compound & system & method & remark & result \\
\hline
amorphous In-Ga-Zn oxide (In:Ga:Zn = 1:2:1) & O atom (bonded to 3 Ga; 3.58 Å from the defect) at an O vacancy (charge +2; the missing O was bonded to 1 In, 1 Ga and 1 Zn; nearest metals Zn at 2.5 Å, In at 2.8 Å, Ga at 2.9 Å, Ga at 3.2 Å and Zn at 3.3 Å) & LAK on r²SCAN geometries & such values missed their lab check; a learned potential made the glass & ¹⁷O quadrupole coupling constant (C_Q) 4.80 MHz \\
amorphous In-Zn oxide (In:Zn = 1:5) & Zn atom (neighbours O at 1.94, 1.95 and 2.02 Å; H at 1.77 Å; nearest metal Zn at 2.70 Å; 1.77 Å from the defect) at an O vacancy holding one H (charge +1; as H on metal; the missing O was bonded to 4 Zn; nearest metals Zn at 1.9 Å, Zn at 1.9 Å, Zn at 2.1 Å, Zn at 2.6 Å and Zn at 3.2 Å) & HSE06 ΔSCF on r²SCAN geometries & not checked against measurements; a learned potential made the glass; without the cell's charged background, about 0.2 eV higher per unit of positive charge & Zn 2p chemical shift in binding energy, referenced to the average of all Zn sites in the defect-free film 0.72 eV \\